DFT results

## amorphous indium zinc oxide with an atomic In:Zn ratio of 5:1, O atom (bonded to 2 In and 2 Zn; to 1 In and 2 Zn without the defect; 3.58 Å from the defect) at interstitial H (charge -1; as H on metal; nearest metals In at 1.9 Å, In at 1.9 Å, In at 3.2 Å, In at 3.2 Å and In at 3.5 Å)
HSE06 on r²SCAN geometries results
remark: such values missed their lab check; a learned potential made the glass; usually not the lowest form at this charge; includes a lasting rearrangement of the glass; the sign means little, as η is near 1
¹⁷O C_Q: -3.16 MHz

## dimerized silicon (100)-(2×1) with one Si–H bond per dimer atom, reaction Si-H* + GaMe3 → Si-Me* + GaHMe2 (ligand's swap with surface hydrogen), 1.18 nm² cell
r²SCAN+rVV10 results
saddle-point distance R(Si···C) of the bond formed in the reaction: 2.42 angstrom
saddle-point distance R(Ga···H) of the bond formed in the reaction: 1.69 angstrom
saddle-point distance R(Si···H) of the bond broken in the reaction: 1.68 angstrom
saddle-point distance R(Ga···C) of the bond broken in the reaction: 2.13 angstrom

## cubic Y2O3 (space group Ia-3), Zr on Y's site next to a vacancy of Y, in the lowest form on its migration path
r2SCAN results
remark: a rival form or path lies close; not checked against measurements
trace of the relaxation volume tensor for q = -2, EF at the VBM: 3.1 Å³
relaxation volume at charge -2, Fermi level at the bottom of the conduction band: -5.6 Å³

## Nb (space group Im-3m), H_i-N_i defect pair, 108-site supercell
r2SCAN results
remark: not checked against measurements; the interaction reaches far, so further shells and periodic images may matter
binding energy Eb in the most energetically favorable arrangement identified (positive values indicate attraction): 0.076 eV

## GaN, N–Sc complex (N_{i}–Sc_{Ga}), charge 0, spin 1/2, about C1 symmetry, nucleus: Ga with 4 N at 1.93 to 1.96 Å, 4.48 Å from the atom with the most spin
DD-PBE0 on HSE06 geometries results
⁶⁹Ga quadrupole coupling constant: 5.30 MHz
spin density integrated over the atom's Voronoi cell: 0.003 electrons

## ZnO, Ni interstitial, charge +2, 2 unpaired electrons, no free-carrier scattering, 1e20 defects/cm³
PBEsol (partly with r²SCAN force constants) + T-matrix and Boltzmann transport results
remark: the same calculation in r2SCAN missed its lab check on dopants that give free carriers; the defect's scattering is probably a little low; leaves out scattering by the defect's spin or reorientation; the longest shear waves are probably too slow
average inverse relaxation time for phonon-defect scattering at 0.5 THz: 0.040 ns⁻¹
average inverse relaxation time for phonon-defect scattering at 1 THz: 0.72 ns⁻¹

## amorphous gallium zinc oxide with an atomic Ga:Zn ratio of 1:1, Zn atom (bonded to 4 O; 2.55 Å from the defect) at interstitial H (charge +1; as a hydroxyl; nearest metals Zn at 2.3 Å, Zn at 2.3 Å, Ga at 2.4 Å, Zn at 2.5 Å and Ga at 3.0 Å)
LAK on r²SCAN geometries results
remark: such values missed their lab check; a learned potential made the glass; the sign means little, as η is near 1
⁶⁷Zn quadrupole coupling constant (C_Q): 18.4 MHz

## Ge(111) with one H bonded to every outermost Ge atom, etch step (*Ge)GeF3 + F(g) → *Ge• + GeF4(g) (F• breaking the last Ge-Ge back bond), 1.25 nm² cell
r²SCAN+rVV10 results
remark: its electronic state is in doubt
ΔZPE of reaction (separated reactants → separated products): 0.05 eV

## non-crystalline Ga2O3, O atom (bonded to 3 Ga at 1.87 to 2.07 Å), defect-free, quenched sample 7
LAK on r²SCAN geometries results
remark: such values missed their lab check; a learned potential made the glass; the sign means little, as η is near 1
¹⁷O C_Q: -4.48 MHz

## initially clean Mo(110) with 7.2 S atoms added per nm², recoil ejection of S from the surface, kick along the outward normal to the S atom, which has 4 S-Mo bonds to the surface and lies 0.01 Å below the highest atom, 0.84 nm² cell at 0 K, one trajectory after a recoil of 6.345 eV
r²SCAN molecular dynamics results
height gained by the sulfur atom after 8.87 fs: 0.53 angstrom
height gained by the sulfur atom after 19.83 fs: 1.05 angstrom
height gained by the sulfur atom after 35.2 fs: 1.58 angstrom
height gained by the sulfur atom after 53.36 fs: 2.01 angstrom
height gained by the sulfur atom after 83.08 fs: 2.54 angstrom

## α-quartz SiO2 (space group P3221), N–Hf complex (N_{O}–Hf_{Si}), charge +1, spin 1, about C1 symmetry, nucleus: Hf with 5 O at 1.88 to 2.86 Å and 1 N at 2.33 Å, part of the defect, 2.33 Å from the atom with the most spin
HSE06 results
remark: the isotropic part lacks core polarization
A_iso(¹⁷⁷Hf): -21.3 MHz
axial part (A∥ − A_iso)/2 of the ¹⁷⁷Hf hyperfine tensor: -0.44 MHz

## monoclinic HfO2 (space group P21/c), Y on Hf's site next to Zr on Hf's site, charge +1, spin 1, about C1 symmetry, nucleus: O with 2 Hf at 2.10 to 2.12 Å, 1 Y at 2.25 Å and 1 O at 2.27 Å, 2.65 Å from the atom with the most spin
PBEsol on HSE06 geometries results
¹⁷O A_iso: -19.6 MHz
¹⁷O anisotropic hfi parameter (A∥ − a)/2: -31.2 MHz
¹⁷O quadrupole coupling constant: -7.22 MHz
spin density integrated over the atom's Voronoi cell: 0.414 electrons

## reaction Ir(cod)(Cp)* + O* → Ir(cyclo[CCHCHCHCH])(cod)* + OH* on Ir(211), cod: 1,5-cyclooctadiene
optB88-vdW//rev-vdW-DF2 results
remark: this method puts whole depositions too far uphill; an adsorbate's ring lies on the surface, and has nearly left its metal
ΔEr (each adsorbed species calculated separately): -1.03 eV

## amorphous gallium zinc oxide with an atomic Ga:Zn ratio of 2:1, Ga atom (bonded to 4 O; 2.85 Å from the defect) at interstitial H (charge -1; as a hydroxyl; nearest metals Ga at 2.4 Å, Ga at 2.4 Å, Ga at 2.6 Å, Ga at 2.9 Å and Ga at 3.0 Å)
r2SCAN results
remark: not checked against measurements; a learned potential made the glass; metals trap two of the electrons; includes a lasting rearrangement of the glass; without the cell's charged background, about 0.2 eV higher per unit of positive charge; with the core hole its sign may differ
initial-state Ga 1s core-level binding energy shift relative to the Ga average in the defect-free film: 0.33 eV
initial-state Ga 1s core-level binding energy shift relative to the same atom in the defect-free structure: -0.29 eV

## Cu3Al (space group Pmmn), self-supporting film (orientation (010), thickness 1.16 nm), with the a axis shorter than b, 9 atomic layers, both faces Al/Cu-terminated, 300 K, current along [100]
r2SCAN results
remark: not checked against measurements
ballistic conductance per unit width at E − EF = -0.2 eV: 14.5 G₀/nm
ballistic conductance per unit width at E − EF = -0.1 eV: 14.2 G₀/nm
ballistic conductance per unit width at E − EF = +0.1 eV: 13.2 G₀/nm
ballistic conductance per unit width at E − EF = +0.2 eV: 13.1 G₀/nm

## wurtzite AlN (space group P63mc), Ca on Al's site next to Ca on Al's site, charge -1, spin 1/2, about Cs symmetry, nucleus: Al with 4 N at 1.84 to 1.91 Å, 2.99 Å from the atom with the most spin
HSE06 results
remark: the isotropic part lacks core polarization
smallest-magnitude principal value of the ²⁷Al hyperfine tensor: 0.01 MHz
intermediate-magnitude principal value of the ²⁷Al hyperfine tensor: 0.07 MHz
²⁷Al principal hyperfine constant Aii (largest in magnitude): 1.43 MHz